First-principles data

We ran HSE06 on the Ca interstitial (Ca_i) in elemental silicon-I (lowest-energy configuration for each charge state) and found that its formation enthalpy change ΔH_f of the defect (q = +1, E_F = E_VBM) at -1.5% hydrostatic volumetric strain is 197 meV, its formation enthalpy change ΔH_f of the defect (q = +1, E_F = E_VBM) at +1.5% hydrostatic volumetric strain is -191 meV, its strain-induced change in formation energy of the defect in charge state +1 with the Fermi level at the valence band maximum, most favourable orientation, (001) biaxial strain of -2% is 360 meV, its strain-induced change in formation energy of the defect in charge state +1 with the Fermi level at the valence band maximum, most favourable orientation, (001) biaxial strain of +2% is -279 meV, its formation enthalpy change of the defect in charge state +1 with uniaxial loading along [110] to -1% strain, preferred orientation, Fermi energy at the valence-band edge is 136 meV and its formation enthalpy change of the defect in charge state +1 with uniaxial loading along [110] to +1% strain, preferred orientation, Fermi energy at the valence-band edge is -75 meV.